Ba2Nd2Cu2Ti2O11 [P4/mmm] by r²SCAN+U -> electrons per atom (filled shells, Ba 5p) 5.9, band centre from the valence band top (filled shells, Ba 5p) -11.11 eV, electrons per atom (filled shells, Nd 5d) 1.2, band centre from the valence band top (filled shells, Nd 5d) -3.11 eV, electrons per atom (filled shells, Cu 3d) 9.2, band centre from the valence band top (filled shells, Cu 3d) -3.65 eV
monoclinic Ba$_{2}$RhF$_{8}$ [C2/m, #12] by r2SCAN meta-GGA -> energy of formation -3.10 eV per atom
orthorhombic CaYCo$_{2}$Si$_{4}$ [Amm2, #38] by r2SCAN meta-GGA -> mean Bader charge (Ca) 1.36 e, mean Bader charge (Y) 1.71 e, mean Bader charge (Co) -0.96 e, mean Bader charge (Si) -0.29 e
tetragonal SrNi$_{2}$GeP [I4mm, #107] by r2SCAN meta-GGA -> resistivity times mean free path along worst axis 15.0 ×10⁻¹⁶ Ω m²
1T-titanium ditelluride by r²SCAN+rVV10 -> field gradient Vzz (Ti) -2.76 ×10²¹ V/m², field gradient's asymmetry (Ti) 0.00, quadrupole coupling size (Ti) 16.5 MHz, highest NQR line (Ti) 3.53 MHz, field gradient Vzz (Te) -8.34 ×10²¹ V/m², field gradient's asymmetry (Te) 0.00
Ac2HgOsO8 [C2/m] by r2SCAN meta-GGA -> electrons per atom (filled shells, Hg 5d) 9.6, band centre from the valence band top (filled shells, Hg 5d) -5.50 eV, electrons per atom (filled shells, Ac 6d) 1.0, band centre from the valence band top (filled shells, Ac 6d) -2.67 eV, electrons per atom (filled shells, Ac 5f) 0.4, band centre from the valence band top (filled shells, Ac 5f) -2.11 eV
orthorhombic ScNiSn [Pnma, #62] by r2SCAN meta-GGA -> field gradient Vzz (Sc) -0.86 ×10²¹ V/m², field gradient's asymmetry (Sc) 0.01, quadrupole coupling size (Sc) 4.59 MHz, highest NQR line (Sc) 0.983 MHz, field gradient Vzz (Ni) 1.64 ×10²¹ V/m², field gradient's asymmetry (Ni) 0.81
orthorhombic Y$_{6}$Fe$_{2}$Pd [Immm, #71] by r2SCAN meta-GGA -> electrons per atom (filled shells, Y 4d) 2.1, band centre from the Fermi level (filled shells, Y 4d) -1.41 eV, electrons per atom (filled shells, Fe 3d) 6.8, band centre from the Fermi level (filled shells, Fe 3d) -2.22 eV, electrons per atom (filled shells, Pd 4d) 9.3, band centre from the Fermi level (filled shells, Pd 4d) -3.20 eV